Co4N in Pm-3m, cubic (+2.25% (001) biaxial strain, out-of-plane dimension fixed) was studied in DFT-PBEsol, where its total magnetic moment per atom equals 1.3 μB per atom. CoPt2Cu2 in P-3m1, trigonal (under uniaxial strain of +1.2% in the [0001] direction) was studied in DFT-PBEsol, where its cell length a equals 2.657 Å, its c equals 10.65 Å, its density ρ equals 14.70 g/cm3, its average nearest-neighbor distance equals 2.578 Å, its shortest Pt–neighbor distance in the first coordination shell equals 2.618 Å and its longest Pt bond length in the first coordination shell equals 2.684 Å. Within HSE12, Hf2FeIn in P4/mmm, tetragonal is found to have a calculated band gap of 0.0 eV. CdTiO3 in I4/mcm, tetragonal was studied in DFT-HSE06, where its average electron effective mass equals 0.34 m_0. ZrPd2Ga in Fm-3m, cubic was studied in PBEsol+DMFT, where its calculated band gap equals 0.0 eV. Within SevenNet-0 (machine-learned potential), Ba2CaNbO6 in C2/m, monoclinic is found to have a frequency of the lowest Γ-point optical mode (negative values denote imaginary frequencies) of -30.80 cm^-1. Y4Pd2ZnGa in R-3m, rhombohedral was studied in DFT-r2SCAN, where its mean atomic volume equals 22 Å³ per atom. Ni2PdCuIn2 in P-6m2, hexagonal was studied in PET-OMat-S (machine-learned potential), where its mean atomic volume equals 15 Å³ per atom.